Calculated properties

mBEEF gives tetragonal Ge₃InIr₄Sr₂ in P4̄m2, tetragonal (on the lattice of Ca2Ir4InGe3) a density of states within about 0.2 eV of the Fermi energy of 0.422 states/eV per atom. PBEsol gives trigonal Ir₇Ni₂ in P3̄1m, trigonal a density of states within about 0.2 eV of the Fermi energy of 1.240 states/eV per atom, a VRH shear modulus G of 190.5 GPa, a Hill-averaged Young's modulus of 483.8 GPa, an elastic tensor component C11 of 641.0 GPa, an elastic tensor component C12 of 232.8 GPa and an elastic tensor component C13 of 186.2 GPa. PBEsol gives monoclinic Ag₇Al₃ in C2/m, monoclinic (remark: doubtful: the k-mesh, or the interpolation on it, may be too coarse) a density of states within about 0.2 eV of the Fermi energy of 0.237 states/eV per atom. PBEsol predicts that tetragonal InNiPdSb in P4mm, tetragonal has a density of states within about 0.2 eV of the Fermi energy of 0.385 states/eV per atom and an average Fermi velocity of 5.767 10⁵ m/s. SCAN+rVV10 predicts that trigonal CaMgPd₂Si₂ in P3̄m1, trigonal (+1% uniaxial strain along [11-20], other dimensions held) has a density of states within about 0.2 eV of the Fermi energy of 0.380 states/eV per atom. LAK gives cubic Co₃Ga in Fm3̄m, cubic a density of states within about 0.2 eV of the Fermi energy of 0.819 states/eV per atom, an average Fermi velocity of 3.054 10⁵ m/s, a spin polarisation in the vicinity of the Fermi level of -66.53 % and a highest spin magnetic moment among all atomic sites of 2.244 Bohr magnetons. rSCAN gives tetragonal Ni₂P₂Sr in I4/mmm, tetragonal (+2.4% biaxial strain in the (110) plane) a density of states within about 0.2 eV of the Fermi energy of 0.615 states/eV per atom. HSE06 predicts that tetragonal HgSe₅Sn₄ in I4/mmm, tetragonal has a density of states within about 0.2 eV of the Fermi energy of 0.204 states/eV per atom. PBEsol gives cubic ordered Hf₃Ge₀.₅Si₀.₅ in Pm3̄, cubic a density of states within about 0.2 eV of the Fermi energy of 1.134 states/eV per atom, a VRH shear modulus G of 53.43 GPa, a Hill-averaged Young's modulus of 140.3 GPa, an elastic tensor component C11 of 247.4 GPa, an elastic tensor component C12 of 64.02 GPa and an elastic tensor component C44 of 36.62 GPa. rev-vdW-DF2 gives VS2 in P-3m1 a density of states within about 0.2 eV of the Fermi energy of 0.726 states/eV per atom and an average Fermi velocity of 3.160 10⁵ m/s. PBEsol predicts that tetragonal MnRhZr₄ in I422, tetragonal has a density of states within about 0.2 eV of the Fermi energy of 1.128 states/eV per atom. r2SCAN gives tetragonal Ag₃Pt₂ in I4/mmm, tetragonal (on the lattice of Pt2Pd3) a density of states within about 0.2 eV of the Fermi energy of 0.364 states/eV per atom, a VRH shear modulus G of 64.42 GPa, a Hill-averaged Young's modulus of 177.6 GPa, an elastic tensor component C11 of 341.4 GPa, an elastic tensor component C12 of 167.4 GPa and an elastic tensor component C13 of 222.2 GPa. PBEsol gives monoclinic Ge₂NbSi₂Ti in C2, monoclinic (-2.4% uniaxial strain along [010]) a density of states within about 0.2 eV of the Fermi energy of 0.274 states/eV per atom, an E_strained − E_unstrained of 8.488 meV/atom and a σ_uniaxial (tensile > 0) of -7.577 GPa. PBEsol gives tetragonal CuGaIrZn in I4̄m2, tetragonal a density of states within about 0.2 eV of the Fermi energy of 0.310 states/eV per atom and an average Fermi velocity of 7.189 10⁵ m/s. LAK predicts that NiAg7 in I4/mmm has a density of states within about 0.2 eV of the Fermi energy of 0.336 states/eV per atom. LDA predicts that FeMn2TiO6 in R3 has a density of states within about 0.2 eV of the Fermi energy of 0.535 states/eV per atom, a spin polarisation in the vicinity of the Fermi level of -78.60 % and a highest spin magnetic moment among all atomic sites of 3.851 Bohr magnetons. r2SCAN predicts that orthorhombic CrRh₅ in Cmmm, orthorhombic has a density of states within about 0.2 eV of the Fermi energy of 0.904 states/eV per atom, a spin polarisation in the vicinity of the Fermi level of 24.17 % and a highest spin magnetic moment among all atomic sites of 2.539 Bohr magnetons. PBEsol gives hexagonal Co₃Ta in P6₃/mmc, hexagonal a density of states within about 0.2 eV of the Fermi energy of 0.945 states/eV per atom and a structural energy difference relative to the R3̄m form of 7.07 meV/atom. PBEsol gives cubic Co₂GeMn in Fm3̄m, cubic (+0.8% biaxial strain in the (001) plane) a density of states within about 0.2 eV of the Fermi energy of 0.320 states/eV per atom, an average Fermi velocity of 5.035 10⁵ m/s, a spin polarisation in the vicinity of the Fermi level of 96.54 %, a highest spin magnetic moment among all atomic sites of 3.001 Bohr magnetons, an E_strained − E_unstrained of 1.202 meV/atom and an average in-plane stress (tensile positive) of 2.161 GPa. Experimentally, unstrained Co2GeMn (L21, Fm-3m) has an ordered moment of 3.6 μB (for Mn). PBEsol gives tetragonal In₃LaMg₄ in P4/mmm, tetragonal a density of states within about 0.2 eV of the Fermi energy of 0.385 states/eV per atom, a VRH shear modulus G of 24.32 GPa, a Hill-averaged Young's modulus of 62.14 GPa, an elastic tensor component C11 of 72.06 GPa, an elastic tensor component C12 of 34.92 GPa and an elastic tensor component C13 of 32.86 GPa. r2SCAN predicts that tetragonal MoV₈ in I4/mmm, tetragonal has a density of states within about 0.2 eV of the Fermi energy of 1.458 states/eV per atom. HSE06 gives tetragonal AgLuP₂ in P4/nmm, tetragonal a density of states within about 0.2 eV of the Fermi energy of 0.158 states/eV per atom. SOGGA predicts that BaRuO3 in P63mc (+3% biaxial strain in the (10-10) plane, other dimensions held) has a density of states within about 0.2 eV of the Fermi energy of 0.656 states/eV per atom. PBEsol predicts that orthorhombic CuRu₂Zr₃ in Cmmm, orthorhombic has a density of states within about 0.2 eV of the Fermi energy of 0.645 states/eV per atom.